Task: estimate the r2SCAN result for rhombohedral AlIn4PSb4 (space group R3m, rhombohedral).
Answer: a 4.485 Å, c-axis lattice parameter 55.25 Å, density ρ 5.197 g/cm^3 and ⟨dNN⟩ 2.720 Å

Task: estimate the r2SCAN result for rhombohedral ordered ZnS0.8Se0.2 (space group R3m, rhombohedral).
Answer: a 3.849 Å, c-axis lattice parameter 47.17 Å, density ρ 4.396 g/cm^3 and ⟨dNN⟩ 2.342 Å